Task: estimate the r²SCAN result for P at the coincidence-site interface formed by Ir(111) and wurtzite-type AlN(000-1) with N termination (ground-state interstitial site, one solute per 0.77 nm² of interface, 4:3 surface-cell match, rotation angle 30°, AlN under 1% and 1% in-plane strain) (remark: not checked against measurements; an idealized interface, with no sites tried inside the AlN).
Answer: segregation energy relative to a substitutional site in bulk Ir (negative = favorable segregation) -2.49 eV

Task: estimate the RPBE result for Ti at the coincidence interface of Ir(111) with Si-terminated 3C-SiC(111) (one solute atom per 0.77 nm², matched at 4:3 surface cells, rotated by 30°, SiC strained by 1.9% and 1.9%) (remark: not checked against measurements; an idealized interface, with no sites tried inside the SiC).
Answer: ΔE$_{seg}$ for the most stable segregation site, bulk Ir substitutional reference (negative = attractive) -0.18 eV

Task: estimate the GGA-PBEsol result for Zn at the Σ3 (111)[1-10] symmetric tilt grain boundary in fcc Ir (one solute atom per 0.77 nm²) (remark: the same calculation in r2SCAN missed its lab check).
Answer: ΔE$_{seg}$ for the most stable segregation site, bulk Ir substitutional reference (negative = attractive) -0.21 eV

Q: What does GGA-PBEsol give for interfacial Sn in the Ir(111)/Ti-TiN(111) coincidence interface (Ti-terminated TiN) (solute coverage 1 atom per 1.02 nm², 16:13 coincidence cell, 13.9° rotation, TiN strained 0.8% and 0.8%) (remark: not checked against measurements; an idealized interface, with no sites tried inside the TiN)?
A: The ΔE$_{seg}$ for the most stable segregation site, bulk Ir substitutional reference (negative = attractive) is -0.38 eV.

Task: estimate the r²SCAN result for the Mn impurity at a coherent Ir(111)–Ru(0001) interface (interface of 1:1 surface cells, lattices rotated 0° relative to each other, Ru strain components 0.5% and 0.5%, one Ir atom per 0.77 nm² replaced by the solute at 1.1 Å from the interface) (remark: not checked against measurements; an idealized interface, with no sites tried inside the Ru).
Answer: segregation energy relative to a substitutional site in bulk Ir (negative = favorable segregation) 0.39 eV

Q: What does r²SCAN give for Cu at the Ir(111)/bcc Ta(110) coincidence interface (substituting on the most compressed Ir site, solute coverage 1 atom/0.77 nm², coincidence of 6:5 surface cells, twist angle 19.5°, in-plane strain in Ta of 0.8% and -1.3%) (remark: not checked against measurements; an idealized interface, with no sites tried inside the Ta)?
A: The segregation energy relative to a substitutional site in bulk Ir (negative = favorable segregation) is -0.20 eV.